Computed values

formula; system; functional; remark; transition-state interatomic distance of the H–Cl bond made in the reaction [Å]; transition-state interatomic distance of the O–H bond broken in the reaction [Å]; transition-state interatomic distance of the Al–Cl bond broken in the reaction [Å]; lower bound on the size of the imaginary frequency along the reaction coordinate at the TS [cm^-1]
amorphous SiO2 with a surface OH concentration of 4.1 per nm²; "reaction O-H* + (O)2AlCl* → (O)3Al* + HCl (later ligand exchange; following O-H* + AlCl3 → O-AlCl2* + HCl and then O-H* + O-AlCl2* → (O)2AlCl* + HCl; the grafted Al is bonded to two O and one OH of the surface), 1.45 nm² surface cell"; r2SCAN+rVV10; one patch of a glass that a learned potential made; 1.32; 1.85; 2.46; 74